Simulation summary

crystal & system & theory & remark & passivation reaction energy (negative if exothermic) exchanging atoms with F2 molecules (Fermi level at mid-gap of amorphous InGaZnO4) [eV] & passivation reaction energy (negative if exothermic) from HF, releasing 1/2 H2 (Fermi level at mid-gap of amorphous InGaZnO4) [eV] \\
\hline
F-decorated O vacancy near the interface of amorphous SiO$_2$ on amorphous InGaZnO$_4$ & within non-crystalline InGaZnO$_4$, 6.3 Å from interface no. 2 & r2SCAN meta-GGA & one site in one model; an unsure charge correction; a lower structure may be missing; not checked against measurements & -3.39 & -0.57 \\